Crystal; Space group; System; Method; Result
hexagonal Ge3N4; No. 176; -; r2SCAN meta-GGA; volume 12.8 Å³/atom
BiHfTaO6; Pna21; neutral O vacancy, O-rich; r2SCAN meta-GGA; formation energy 5.17 eV